First-principles data

## Mo-site Rh in amorphous Mo₂C, mean over sites
RPBE on r²SCAN geometries results
remark: not checked against measurements; a learned potential made the glass; sites were chosen for an easy hop of the host's atom
binding energy of the solute–V_Mo pair at neighbouring sites (positive = bound): 0.24 eV
barrier to jump into a neighbouring Mo vacancy: 0.62 eV
vacancy-mechanism activation energy referenced to Mo self-diffusion, ΔEm − Eb with Eb positive for attraction: -0.44 eV

## Mo-site Ir in amorphous MoN, mean over sites
PBEsol on r²SCAN geometries results
remark: not checked against measurements; a learned potential made the glass; only 2 sites gave a value; sites were chosen for an easy hop of the host's atom
binding energy of the solute–V_Mo pair at neighbouring sites (positive = bound): 0.35 eV

## Mo-site W in amorphous MoN, mean over sites
RPBE on r²SCAN geometries results
remark: not checked against measurements; a learned potential made the glass; sites were chosen for an easy hop of the host's atom
binding energy of the solute–V_Mo pair at neighbouring sites (positive = bound): 0.07 eV
barrier to jump into a neighbouring Mo vacancy: 1.39 eV
vacancy-mechanism activation energy referenced to Mo self-diffusion, ΔEm − Eb with Eb positive for attraction: 0.06 eV

## Mo-site Si in amorphous MoN, mean over sites
PBEsol on r²SCAN geometries results
remark: not checked against measurements; a learned potential made the glass; some hops don't start from their lowest state; only 1 site gave a value; sites were chosen for an easy hop of the host's atom
binding energy of the solute–V_Mo pair at neighbouring sites (positive = bound): 0.76 eV
vacancy-mechanism activation energy referenced to Mo self-diffusion, ΔEm − Eb with Eb positive for attraction: -1.56 eV